YRh6As4 in P-6m2, (20-21) surface / RPBE (remark: on the RhAs side of (20−21), next to Rh) / dissociative chemisorption energy of H2 with fragments on neighbouring sites at the RPBE level -1.48 eV
Ruddlesden–Popper Ti2Sr3O7 in I4/mmm, (001) surface plane / RPBE (remark: on (001), next to O and Sr) / dissociative chemisorption energy of H2 with fragments on neighbouring sites at the RPBE level 0.28 eV
tetragonal MnSi2 in P4/mmm, (101) surface plane / RPBE (remark: on (101), next to Mn) / dissociative chemisorption energy of H2 with fragments on neighbouring sites at the RPBE level 0.15 eV
hexagonal V5Ge3B in P6_3/mcm, (10-10) surface plane / RPBE (remark: on (10−10), next to V) / dissociative chemisorption energy of H2 with fragments on neighbouring sites at the RPBE level -1.12 eV
tetragonal NiYB4 in I4/mmm, (111) surface plane / RPBE (remark: on (111), next to B, Ni and Y) / dissociative chemisorption energy of H2 with fragments on neighbouring sites at the RPBE level -0.93 eV
monoclinic ZnCu2SiTeS3 in Cm, (010) surface plane / RPBE (remark: on (010), next to Cu, S and Zn) / dissociative chemisorption energy of H2 with fragments on neighbouring sites at the RPBE level 0.33 eV
monoclinic Cu3O5B in P2_1/c, (100) surface plane / RPBE (remark: on (100), next to Cu and O) / dissociative chemisorption energy of H2 with fragments on neighbouring sites at the RPBE level -1.38 eV
Ti2ZnN in Cmcm, (010) surface / RPBE (remark: on (010), next to Ti and Zn) / dissociative chemisorption energy of H2 with fragments on neighbouring sites at the RPBE level -0.58 eV